Calculated properties

Formula  Case  Theory  Remark  Result
the reaction Mo(N(CH3)2)4* → Mo(N(CH3)2)3* + N(CH3)2* on Mo(111)  -  rev-vdW-DF2  this method missed its lab check  Ea from the adsorbed reactant 0.01 eV; ETS − E(gas-phase reactant) -3.57 eV
CH₂C(C)C(C)CH₂O(ads) → CH₂C(C)C(C)CHO(ads) + H(ads) on the Ru(0001) surface  -  r2SCAN+rVV10//rev-vdW-DF2  the same calculation in rev-vdW-DF2 missed its lab check  Ea from the adsorbed reactant 0.90 eV
the reaction HCHO* → CH2* + O* on Pt(111)  -  rev-vdW-DF2  this method missed its lab check  Ea from the adsorbed reactant 1.49 eV; ETS − E(gas-phase reactant) 0.78 eV
the reaction Sc(Me-amd)Cp2* → Sc(cyclo[CCHCHCHCH])(Me-amd)(Cp)* + H* on Al/Sc-terminated Al3Sc(111)  Me-amd: N,N'-dimethylacetamidinate  RPBE//rev-vdW-DF2  a lower path, on which other bonds change too, may exist; the reactant is unbound in this method, so this means little  Ea from the adsorbed reactant 1.38 eV